First-principles data

Ag<sub>2</sub>AuGa<sub>4</sub>Sr (No. 139), +2.4% strain applied along the [001] axis by DFT (r2SCAN) -> electronic density of states near the Fermi level (within about 0.4 eV) 0.371 states/eV per atom, uniaxial stress σ (positive in tension) 0.945 GPa
Ti4Pd4Cu4Ga2AlIn (I-42m) by DFT (r2SCAN) -> electronic density of states near the Fermi level (within about 0.4 eV) 0.457 states/eV per atom
Ge<sub>2</sub>IrMo<sub>2</sub> (No. 127) by MS0 (remark: doubtful: it includes the strain energy of another functional's geometry) -> formation energy from the elements 0.02 eV atom⁻¹
BeCdHgTe<sub>3</sub> (No. 8) by hybrid DFT (HSE06) -> calculated lowest direct bandgap 1.523 eV, modulus of rigidity (Hill average) 20.72 GPa, polycrystalline Young's modulus (Hill) 53.94 GPa, Poisson's ratio (Voigt–Reuss–Hill average) 0.302, longitudinal sound speed in the polycrystalline material 3.372 km s⁻¹, isotropic aggregate V<sub>S</sub> 1.796 km s⁻¹
Sb<sub>4</sub>V<sub>5</sub> (No. 87) by DFT (r2SCAN) -> a-axis length 9.831 Å, c lattice constant 3.461 Å, crystallographic density D<sub>x</sub> 7.365 g/cm³, ⟨d<sub>NN</sub>⟩ 2.672 Å [lab value: a = 9.81, c = 3.5 Å (Ti5Te4 type)]
Cr<sub>2</sub>MnSe<sub>6</sub>Si (No. 146) by PBEsol+DMFT -> largest persistent d-electron local moment in the paramagnet 4.343 μB, largest instantaneous d-shell magnetic moment 4.402 μB
NbPd2Au (R-3m), on the lattice of VPd2Au by WC -> calculated band-gap energy 0.00 eV
Au<sub>4</sub>In<sub>2</sub>Sr (No. 139) by DFT (PBEsol) -> mean atomic volume 20.9 Å³/atom
MnSiSm (No. 129) by DFT (PBEsol) -> total magnetic moment per atom 2.62 Bohr magnetons per atom
AuNb<sub>6</sub>Pd<sub>3</sub> (No. 38) by MS0 (remark: doubtful) -> electronic density of states near the Fermi level (within about 0.2 eV) 0.810 states/eV per atom
rhombohedral BiFeO<sub>3</sub> by r2SCAN+rVV10 -> electron effective mass m* 3.10 m0
Se<sub>7</sub>Sn<sub>5</sub> (No. 164), in the Sn<sub>5</sub>Te<sub>7</sub> lattice by r2SCAN+rVV10 -> ⟨d<sub>NN</sub>⟩ 2.851 Å, mean first-shell distance at the Se site 2.936 Å